1. TiBeSi (space group Pnma, no. 62), (011) surface: DFT-r2SCAN E_vac − EF 4.71 eV
2. LiBe2InTe4 (space group Pmn2_1, no. 31), sodium substitutional on beryllium: the study of a defect (r2SCAN, against HSE06's band edges) defect formation energy at mid-gap under the most favorable growth conditions 0.37 eV
3. Y4Ga3Te (space group Cmcm): DFT-r2SCAN crystal density 5.70 g/cm3, energy relative to competing phases 6 meV/atom, atomization energy per atom 4.38 eV/atom, density of states at the Fermi level 0.55 per eV per atom
4. Ni2Th7O12 (space group P-3m1, no. 164): r2SCANh magnetic moment 0.00 μB/atom
5. Al31Sn2Sb15As16 (space group P1, no. 1): HSEsol cell volume per atom 25.6 Å^3/atom
6. Pt8Sb (space group I4/mmm, no. 139): DFT-r2SCAN crystal density 19.66 g/cm3, atomization energy per atom 5.42 eV/atom, density of states at the Fermi level 1.028 per eV per atom
7. CdF2 (space group P4_2/mnm, no. 136): r2SCAN+rVV10, averaged at 300 K average hole effective mass 2.40 m0
8. LaCoGe2 (space group Cmcm, no. 63), (130) surface: DFT-r2SCAN surface energy γ 1.24 J/m2
9. Sn2Nb2O7 (space group C2/c, no. 15): r2SCAN+rVV10 calculated band-gap energy 1.28 eV [observed: Sn2Nb2O7 (pyrochlore, Fd-3m): band gap 2.4 eV]
10. Cs6YSb3 (space group P21/m): r2SCAN+rVV10 crystal density 4.32 g/cm3, energy relative to competing phases 64 meV/atom, atomization energy per atom 2.42 eV/atom
11. Li8Sr8Mg2Ga8Al13SiN31 (space group P1, no. 1): DFT-r2SCAN shear modulus 82 GPa, elastic modulus 202 GPa
12. Th4Al3 (space group I-43d, no. 220): r2SCAN+rVV10 bulk modulus 68 GPa